compound & symmetry & system & functional & remark & ²⁷Al isotropic hyperfine coupling constant [MHz] & ²⁷Al dipolar hyperfine coupling b (A_∥ = a_iso + 2b) [MHz] \\
\hline
alpha-Al2O3 & R-3c & La on Al's site next to La on Al's site, charge +1, spin 1/2, about C1 symmetry, nucleus: Al with 6 O at 1.85 to 1.99 Å, 1.87 Å from the atom with the most spin & PBEsol on HSE06 geometries & the isotropic part lacks core polarization & -8.53 & 0.55 \\